Task: estimate the r²SCAN shifted to the HSE06 gap result for Cr2S3 (P21/m).
Answer: refractive index in the long-wavelength limit 3.09, electronic contribution to the dielectric constant 9.54, refractive index at 589 nm 3.89, optical anisotropy Δn in the long-wavelength limit 0.208, optical birefringence at 589 nm 0.456 and energy at which direct absorption first reaches 1 per micrometre 2.11 eV

Q: What does r²SCAN+rVV10 shifted to the HSE06 gap give for C$_4$H$_7$GaO$_8$ (Ibam)?
A: The refractive index in the long-wavelength limit is 1.58, the electronic contribution to the dielectric constant is 2.48, the refractive index at 589 nm is 1.59, the optical anisotropy Δn in the long-wavelength limit is 0.065, the optical birefringence at 589 nm is 0.068 and the V-number is 65.

Task: estimate the r²SCAN+rVV10 shifted to the HSE06 gap result for Ba$_2$Cd$_2$O$_2$TeSe (P3m1).
Answer: refractive index in the long-wavelength limit 2.29, electronic contribution to the dielectric constant 5.23, refractive index at 589 nm 2.44, optical anisotropy Δn in the long-wavelength limit 0.150, optical birefringence at 589 nm 0.201 and energy at which direct absorption first reaches 1 per micrometre 2.75 eV

Q: What does r²SCAN+rVV10 shifted to the HSE06 gap give for CsKAgBr$_3$ (P2$_1$/m)?
A: The refractive index in the long-wavelength limit is 1.72, the electronic contribution to the dielectric constant is 2.95, the refractive index at 589 nm is 1.75, the optical anisotropy Δn in the long-wavelength limit is 0.017, the optical birefringence at 589 nm is 0.020 and the V-number is 28.

Q: What does r²SCAN+rVV10 shifted to the HSE06 gap give for C$_8$H$_{18}$ClLiN$_2$O$_4$ (Fdd2)?
A: The refractive index in the long-wavelength limit is 1.55, the electronic contribution to the dielectric constant is 2.41, the refractive index at 589 nm is 1.57, the optical anisotropy Δn in the long-wavelength limit is 0.028, the optical birefringence at 589 nm is 0.029 and the V-number is 57.

Task: estimate the r²SCAN+rVV10 shifted to the HSE06 gap result for Cs$_2$ZrI$_2$Br$_4$ (I4/mmm).
Answer: refractive index in the long-wavelength limit 1.98, electronic contribution to the dielectric constant 3.94, refractive index at 589 nm 2.08, optical anisotropy Δn in the long-wavelength limit 0.068, optical birefringence at 589 nm 0.101 and V-number 12

Task: estimate the r²SCAN shifted to the HSE06 gap result for Ca6Si2O (Fm-3m).
Answer: refractive index in the long-wavelength limit 3.74, electronic contribution to the dielectric constant 14.0, refractive index at 589 nm 3.47, energy at which direct absorption first reaches 1 per micrometre 0.80 eV, theoretical offset of the absorption onset above the band gap 0.07 eV and energy at which direct absorption first reaches 10 per micrometre 1.25 eV

Task: estimate the r²SCAN+rVV10 shifted to the HSE06 gap result for YAsO$_3$ (R$\bar{3}$).
Answer: refractive index in the long-wavelength limit 1.85, electronic contribution to the dielectric constant 3.41, refractive index at 589 nm 1.88, optical anisotropy Δn in the long-wavelength limit 0.051, optical birefringence at 589 nm 0.058 and V-number 35